DFT results

| Formula | Space group | Case | Method | Remark | Result | observed |
|---|---|---|---|---|---|---|
| KNaMg2Si4O10F2 | C2/m, monoclinic | - | r²SCAN | - | calculated density 2.90 g/cm3; energy relative to competing phases -32 meV atom⁻¹; cohesion energy 5.78 eV per atom | - |
| KPd6Se2 | P4/mmm, tetragonal | - | r²SCAN | - | room-temperature resistivity 76.6 μΩ cm | - |
| Li2Sn2S3 | C2/m, monoclinic | - | r²SCAN | - | ΔEf -0.89 eV per atom | - |
| Mg5SeS4 | R-3m | temperature: 300 | r²SCAN | - | r2SCAN-BTE phonon thermal conductivity at 300 K, maximised over all directions 6.83 W/(m K); average LTC at 300 K excluding isotope scattering, from r2SCAN Boltzmann transport calculations 6.37 W/(m K); proportion of heat-carrying phonon scattering due to four-phonon interactions in an r2SCAN BTE calculation at 300 K 14.2 %; κ-weighted median phonon MFP (r2SCAN, BTE, 300 K) 11.5 nm; lattice thermal conductivity κa at 300 K from r2SCAN BTE calculations 6.83 W/(m K); κ_lat,b (300 K, BTE, r2SCAN) 6.83 W/(m K) | - |
| ThRu2Ge2 | I4/mmm, tetragonal | (116)-oriented surface | r2SCAN+rVV10 | - | γ_surf 1.83 J/m² | - |
| Sc4GaTe3 | P2/c | - | r2SCAN+rVV10 | - | net magnetization 0.00 μB/atom | - |
| NaTaN2 | R-3m, rhombohedral | - | HSE06 | - | calculated direct band gap 2.94 eV; calculated fundamental gap including spin–orbit effects 2.22 eV; calculated density 8.10 g/cm3; energy relative to competing phases -160 meV atom⁻¹ | - |
| Cu2CdSnTe2Se2 | Fmm2, orthorhombic | (012)-oriented surface | r²SCAN | - | γ_surf 0.37 J/m² | - |
| strontium diazide (Sr(N3)2) | Fddd, orthorhombic | - | r²SCAN | - | high-frequency dielectric constant ε∞ (r2SCAN) 2.84 | - |
| CaMoO3 | Pnma, orthorhombic | - | r2SCAN+U | - | ΔEf -2.64 eV per atom | formation enthalpy -1238 kJ/mol |
| tetragonal PbTiO3 | P4mm | - | HSE06 | - | calculated direct band gap 3.56 eV | - |
| AgBiOSe | P4/nmm, tetragonal | - | r²SCAN | - | G-modulus 33 GPa; elastic modulus 87 GPa | - |
| EuB2S4 | P2_1/c, monoclinic | - | Boltzmann equation in r2SCAN | - | off-diagonal share of the lattice thermal conductivity at 300 K from r2SCAN Boltzmann transport 11.00 %; mean relative phonon linewidth at 300 K (BTE, r2SCAN) 1.60 % | - |
| ZrPd8In7 | Pm-3m | - | r2SCAN, with independent particles | - | Im(ñ) of the film at 248 nm 1.92; n (film, λ = 248 nm) 1.89 | - |
| cadmium tin diphosphide chalcopyrite | - | - | r²SCAN | without LO-TO splitting | ω_max(Γ) 345 cm^-1 | - |
| Ag2ZnSiTe4 | I-42m, tetragonal | temperature: 300 | PBEsol | - | relative contribution of four-phonon processes to the scattering of heat-carrying modes at 300 K, from the Boltzmann transport equation with the PBEsol functional 22.4 %; phonon mean free path at 50% cumulative lattice thermal conductivity at 300 K (BTE, PBEsol) 34.8 nm | - |